Formula & Space group & Functional & Electron effective mass m* [mₑ] \\
\hline
trigonal RaMgAsH & P3m1, trigonal & WC & 0.30 \\
monoclinic SbAlO₃ & Cm, monoclinic & OFR2 & 0.41 \\